Calculated properties

With PET-OMAD-S (machine-learned potential), we obtain for rhombohedral CdCu2Pd4Y (#166) a volume of 15.6 Å³ per atom.
Calculations on tetragonal Al2Ir3Mo (#123) with DFT (PBEsol) yield a volume of 13.8 Å³ per atom.